SiC (P63mc), O on Si's site at the quadruple Shockley stacking fault (4,4) on (0001), 4H polytype, Zhdanov numbers counted towards the Si face, charge 0 / r2SCAN (VASP) / relaxation volume Ω_rel in the bulk-like region distant from the fault: -0.1 Å^3